crystal, system, theory, remark, ΔG of TS5 (Si–N cleavage) vs. separated reactants at 25 °C [kJ/mol]
Si–N bond cleavage in SiF₃-NHSi(CH₃)₃ (a cluster model of SiCN) by H₃PO₄ in aqueous solution, "with 3 extra explicit water molecules and 1 M etchant, via an associative route", LC-ωPBE-D3(BJ)/SMD//B3LYP-D4, "this method missed its lab check; no saddle was found, so a constrained structure stands in for it", 27.8